Calculated properties

Calculations on CoSeBr in C2/m with PBEsol+DMFT yield a largest lasting moment of a d shell in the paramagnet of 0.044 μB and a largest instantaneous moment of a d shell of 1.336 μB.
With optB88-vdW, we obtain for a (110) slab of orthorhombic K2LiGaAs2 in #64 (9.6 Å slab) (remark: doubtful: it includes the strain energy of another functional's geometry) a surface energy of 0.53 J/m².
Calculations on a (11-20) slab of trigonal Al2BP2As in #156 (7.4 Å slab) with r2SCAN yield a surface energy of 0.88 J/m².
With r2SCAN, we obtain for tetragonal Rh3Si in #140 a density of states within about 0.2 eV of the Fermi level of 0.814 states/eV per atom.
With rev-vdW-DF2, we obtain for a Sn substitutional on vanadium in 1T-VSe2 (1 out of 9) (remark: not the ground state; doubtful) a substitution energy of 1.83 eV.
With evGW0@PBEsol, we obtain for a neutral S-site vacancy (next to 2 Cd and 2 Mg) in monoclinic MgCd5S2Te4 in #8 (simulation box of 24 atoms) a computed widest gap near the Fermi level of 1.338 eV and a computed gap between filled and empty levels of 1.338 eV.
With N12, we obtain for tetragonal CrMnRh4Al2 in #123 a density of states within about 0.4 eV of the Fermi level of 0.604 states/eV per atom, a spin polarisation near the Fermi level of 74.39 % and a largest spin moment on one atom of 3.501 μB.
Calculations on the (110) surface of SnPo in F-43m (12.7 Å film) with HSE12 yield a computed band gap of 0.65 eV.